Simulation summary

Formula; Space group; Functional; Volume per atom [Å^3/atom]
LaNi2Pt2Ga6; Amm2; r²SCAN; 16.1
AgSnMnTe3; P21/m; GGA-PBEsol; 24.9